We ran LAK on r2SCAN geometries on an O atom (bonded to 2 In and 1 Zn; 3.81 Å from the defect) at an O vacancy holding one H (charge -1; as H on metal; the missing O was bonded to 2 In, 1 Ga and 1 Zn; nearest metals Zn at 1.6 Å, In at 2.0 Å, In at 2.7 Å, Ga at 3.3 Å and Zn at 3.4 Å) in amorphous InGaZnO4 with a low mass density of 5.53 g cm⁻³ (remark: such values missed their lab check; a learned potential made the glass; metals trap two of the electrons, and in HSE06 such forms are almost never as stable as charge +1; includes a lasting rearrangement of the glass) and found that its nuclear quadrupole coupling constant C_Q of ¹⁷O is 4.01 MHz.